Computed values

Crystal & Symmetry & System & Method & Remark & Result \\
\hline
Cu3 Sr1 & C2/m & N$_{i}^{0}$, 36-atom cell, Sr-rich growth conditions & r2SCAN & - & energy of formation -0.45 eV \\
MgLa2Ga2 & - & (100) film, about 8 Å thick (on the ordered crystal's own axes), with Al for the outermost Ga & HSE06 & - & calculated electronic band gap 0.00 eV \\
Bi1 Sb3 Te6(100) & Imm2 & thickness t = 8.7 Å & AM05 & doubtful & DOS within ~0.2 eV of E$_{F}$ 0.326 states/eV per atom \\
Mo3 Nb1 & P4/mmm & V$_{Mo}^{0}$ (next to 8 Mo), 32-atom supercell & r2SCAN+SOC & - & DOS within ~0.4 eV of E$_{F}$ 0.653 states/eV per atom \\